Computed values

wurtzite AlN (P63mc), Zr on Al's site next to Zr on Al's site, charge +1, spin 1/2, about Cs symmetry, nucleus: Al with 4 N at 1.88 to 1.89 Å, 3.19 Å from the atom with the most spin, mean of 2 alike; HSE (remark: the isotropic part lacks core polarization); ²⁷Al principal hyperfine constant Aii (smallest in magnitude): 10.5 MHz; ²⁷Al principal hyperfine constant Aii (middle in magnitude): 10.7 MHz; aluminum-27 A-tensor principal value with the largest magnitude: 12.6 MHz